| Crystal | Case | Method | Remark | Intrinsic-atomic-orbital (IAO) charge of Si (ground state) [e] |
|---|---|---|---|---|
| SiO2 with an underlying Si3N4 layer | Si atom (bonded to 3 O at 1.60 to 1.62 Å and 1 N at 1.69 Å; 4.2 Å from the defect's centre; 0.4 Å into the amorphous SiO2 from the interface) at interstitial O (charge 0; 0.5 Å into the amorphous Si3N4 from the interface) in a stack | HSE | one small model of the interface | 1.73 |
| Si3N4 on Si(111) | Si atom (bonded to 3 N at 1.76 to 1.87 Å and 1 Si at 2.50 Å; 2.1 Å from the defect's centre; 1.1 Å into the amorphous Si3N4 from the interface) at an N vacancy (charge -1; 1.2 Å into the amorphous Si3N4 from the interface) in a stack | HSE | one small model of the interface | 0.86 |
| Si2N2O on (001) silicon | Si atom (bonded to 1 O at 1.67 Å and 3 N at 1.69 to 1.71 Å; 1.6 Å from the defect's centre; 1.4 Å into the amorphous Si2N2O from the interface) at an N vacancy (charge +1; 0.7 Å into the amorphous Si2N2O from the interface) in a stack | HSE | one small model of the interface; atoms move off their sites | 1.57 |
| monoclinic HfO2(001) on amorphous SiO2 | Si atom (bonded to 3 O at 1.63 to 1.66 Å and 1 Si at 2.47 Å; 1.4 Å from the defect's centre; 5.7 Å into the amorphous SiO2 from the interface) at an O vacancy (charge 0; 4.9 Å into the amorphous SiO2 from the interface) in a stack | HSE | one small model of the interface | 1.43 |
| SiO2 on (110) silicon | Si atom (bonded to 1 O at 1.64 Å and 3 Si at 2.34 to 2.38 Å; 3.2 Å from the defect's centre; 1.0 Å into the Si from the interface) at interstitial H (charge +1; 1.7 Å into the Si from the interface) in a stack | HSE | one small model of the interface | 0.51 |
| SiO2 on the (0001) and (000-1) surfaces of 4H-SiC | Si atom (bonded to 3 C at 1.86 to 1.88 Å and 1 Si at 2.18 Å; bonded to the added Si; 1.4 Å into the 4H-SiC from the interface at the C face (000-1) of 4H-SiC) at Si on C's site (charge 0; 0.4 Å into the 4H-SiC from the interface at the C face (000-1) of 4H-SiC) in a stack | HSE | one small model of the interface | 0.83 |